Calculated properties

monoclinic VAs4 in C2/c, #15 by PBEsol → formation energy from the elements -0.1 eV/atom
tetragonal MgNi2Ga in P4/mmm, #123 by HSE06 → formation energy from the elements -0.3 eV/atom
rhombohedral Sr3VPO8 in R3m, #160 by PBEsol → formation energy from the elements -3.0 eV/atom
orthorhombic Cs2AuP in Cmcm, #63 by LDA → formation energy from the elements -0.5 eV/atom
cubic RbVN2 in Fd-3m, #227 by rev-vdW-DF2 → formation energy from the elements -0.9 eV/atom
Na2CdHfSe2Te2 in Fmm2 by r2SCAN+D3(BJ) → formation energy from the elements -1.0 eV/atom
LuSeO3F in P21/m by mBEEF (remark: doubtful: it includes the strain energy of another functional's geometry) → formation energy from the elements -2.6 eV/atom
monoclinic Zn2Ge2P3Bi in C2, #5 by r2SCAN → formation energy from the elements -0.1 eV/atom
rhombohedral Pb3Sn2SeTe4 in R3m, #160 by HSE06 (remark: doubtful: it includes the strain energy of another functional's geometry) → formation energy from the elements -0.4 eV/atom
cubic LaYGaSi in F-43m, #216 by r2SCAN → formation energy from the elements -0.5 eV/atom
monoclinic Rb2SnMg2Te4 in C2/m, #12 by PET-OMAD-S (machine-learned potential) → formation energy from the elements -0.8 eV/atom
PtCd2 in Cmcm by r2SCAN → formation energy from the elements -0.3 eV/atom
tetragonal Mg2Sc2Pd in I4/mmm, #139 by PET-OMAD-S (machine-learned potential) → formation energy from the elements -0.4 eV/atom
rhombohedral ordered Sn0.4Si0.2Ge0.4 in R3m, #160 by PBEsol → formation energy from the elements 0.1 eV/atom
tetragonal HfRh2Cu in P4/mmm, #123 by HSE06 → formation energy from the elements -0.8 eV/atom
orthorhombic CaYZn2Ga4 in Amm2, #38 by AM05 (remark: doubtful: it includes the strain energy of another functional's geometry) → formation energy from the elements -0.5 eV/atom
tetragonal ordered GaP0.8Sb0.2 in I-4, #82 by PET-OMat-S (machine-learned potential) → formation energy from the elements -0.3 eV/atom
tetragonal AgCu2GaO4 in I-42m, #121 by LAK (remark: doubtful: it includes the strain energy of another functional's geometry) → formation energy from the elements -1.1 eV/atom
orthorhombic ordered CaS0.25Se0.75 in Cmmm, #65 by SCAN (remark: doubtful: it includes the strain energy of another functional's geometry) → formation energy from the elements -2.3 eV/atom
triclinic Bi3SbP4S4 in P1, #1 by r2SCAN+D3(BJ) → formation energy from the elements -0.1 eV/atom
orthorhombic ScPdZn in Cmcm, #63 by SevenNet-0 (machine-learned potential) → formation energy from the elements -0.7 eV/atom
orthorhombic Ag2CdGeS2Se2 in Fmm2, #42 by PET-OMAD-S (machine-learned potential) → formation energy from the elements -0.3 eV/atom
Co2GaAl in P4/mmm by PBEsol → formation energy from the elements -0.5 eV/atom
hexagonal SrCaNI in P63mc, #186 by r2SCAN → formation energy from the elements -1.4 eV/atom